Computed values

C13H17N3OS [P-1] / r²SCAN+rVV10 / number of electrons in occupied 2p states per C atom: 2.7 / barycentre of the filled part of the C 2p band referenced to the valence band edge E_v: -5.44 eV / number of electrons in occupied 1s states per H atom: 0.7 / barycentre of the filled part of the H 1s band referenced to the valence band edge E_v: -5.64 eV / number of electrons in occupied 2p states per O atom: 4.2 / barycentre of the filled part of the O 2p band referenced to the valence band edge E_v: -4.03 eV